Calculated properties

According to r²SCAN, BaSrPtZn [R3m] has an electron-phonon resistivity at 300 K of 37.4 μΩ·cm. At the r²SCAN level, SrRuGe3 [I4mm] shows an electron-phonon resistivity at 300 K of 53.4 μΩ·cm. According to r²SCAN, BaNaMg2In2 [P-3m1] has an electron-phonon resistivity at 300 K of 45.7 μΩ·cm. At the r²SCAN level, BaSrIrGa [R3m] (remark: doubtful) shows an electron-phonon resistivity at 300 K of 83.1 μΩ·cm. At the r²SCAN level, V2Ga [I4/mmm] (lattice fixed to that of V2Al) shows an electron-phonon resistivity at 300 K of 29.1 μΩ·cm. According to GGA-PBEsol, PdB [P4/nmm] has an electron-phonon resistivity at 300 K of 11.5 μΩ·cm. At the r²SCAN level, TaMo7 [I4/mmm] shows an electron-phonon resistivity at 300 K of 5.6 μΩ·cm. At the GGA-PBEsol level, Hf4N3O [Cmmm] shows an electron-phonon resistivity at 300 K of 23.2 μΩ·cm. At the r²SCAN level, TiPdZn2 [Pmmn] shows an electron-phonon resistivity at 300 K of 46.3 μΩ·cm. According to r²SCAN, TaMoAs2 [Imm2] (-1% biaxial strain in the (100) plane) has an electron-phonon resistivity at 300 K of 25.5 μΩ·cm. According to GGA-PBEsol, NbZrCGe [P-6m2] has an electron-phonon resistivity at 300 K of 43.5 μΩ·cm. According to r²SCAN, LaNbSi3 [P63/mmc] has an electron-phonon resistivity at 300 K of 58.0 μΩ·cm. At the r²SCAN level, V3Mo2 [R-3m] shows an electron-phonon resistivity at 300 K of 13.8 μΩ·cm. According to GGA-PBEsol, Sc2TeSe [P-6m2] (+4.5% [0001] uniaxial strain, lateral dimensions fixed) has an electron-phonon resistivity at 300 K of 55.0 μΩ·cm. At the r²SCAN level, In3NAsSb [P3m1] (uniaxially strained by +1% along [1-100]) (remark: doubtful) shows an electron-phonon resistivity at 300 K of 110.1 μΩ·cm. At the r²SCAN level, CaHf2Ir2 [I4/mmm] (lattice fixed to that of CaNb2Ir2) shows an electron-phonon resistivity at 300 K of 32.9 μΩ·cm. According to r²SCAN, LaCuGa2Al [I-4m2] (on the lattice of LaAgGa2Al) has an electron-phonon resistivity at 300 K of 25.2 μΩ·cm. According to GGA-PBEsol, ZnCd2 [Fm-3m] (lattice fixed to that of ZnSn2) (remark: doubtful: two programs disagree under PBEsol) has an electron-phonon resistivity at 300 K of 13.4 μΩ·cm. At the GGA-PBEsol level, Ti3HfC2N2 [Cmmm] (on the lattice of Ti3NbC2N2) shows an electron-phonon resistivity at 300 K of 15.8 μΩ·cm. According to GGA-PBEsol, Cu3Ag3Al2 [P-62m] has an electron-phonon resistivity at 300 K of 8.0 μΩ·cm. According to GGA-PBEsol, BaRh2Ga [R-3m] has an electron-phonon resistivity at 300 K of 49.1 μΩ·cm. At the GGA-PBEsol level, TiMoCu [P4/nmm] (biaxial ε∥ = -1.5%, (100) plane) shows an electron-phonon resistivity at 300 K of 11.7 μΩ·cm. At the GGA-PBEsol level, MgAgPdZn [F-43m] (lattice fixed to that of MgRhPdZn) shows an electron-phonon resistivity at 300 K of 4.1 μΩ·cm. At the GGA-PBEsol level, La2Ag3NiAl2 [P3m1] (lattice fixed to that of La2Pd3NiAl2) shows an electron-phonon resistivity at 300 K of 45.2 μΩ·cm.